DFT results

* yttrium iron garnet (Y₃Fe₅O₁₂), (100) slab: r2SCAN+U (remark: may be polar) specific surface energy 1.77 J/m²
* Sr2IrAl [R3m], (0001) surface: r2SCAN meta-GGA specific surface energy 0.29 J/m²
* V₅CAs₃ [No. 193], (112̄2) slab: r2SCAN meta-GGA specific surface energy 1.19 J/m²
* LiNb₇O₁₂ [No. 14], (011) slab: r2SCAN meta-GGA specific surface energy 0.95 J/m²